L12 Rh₃V
functional: r²SCAN
electron-phonon interaction constant λel-ph: 0.29
proportion of the total e-ph coupling strength λ carried by the three lowest-lying branches: 27 %
SC transition temperature (Tc): 0.00 K
superconducting critical temperature Tc (anisotropic calculation): 0.00 K
Sommerfeld constant γ including the electron-phonon factor (1 + λ): 6.1 mJ/(K² mol of formula units)
DOS at EF summed over both spin channels: 0.50 per eV per atom

rhombohedral BeK₄P₂ (R-3m)
functional: r2SCAN + spin-orbit coupling
undoped electrical conductivity over relaxation time at 900 K: 0.00084 ×10¹⁸ per Ω m s

orthorhombic YLaSe₃ (Pnma), at 600 K
functional: r2SCAN+rVV10
median phonon mean free path for heat conduction: 6.9 nm
median group velocity of heat-carrying phonons: 2.2 km/s
median τ of heat-carrying phonons: 2.8 ps

monoclinic Cd₃O₂Cl₂ (P2₁/c)
functional: r²SCAN
remark: without LO-TO splitting
ω_max(Γ): 508 cm⁻¹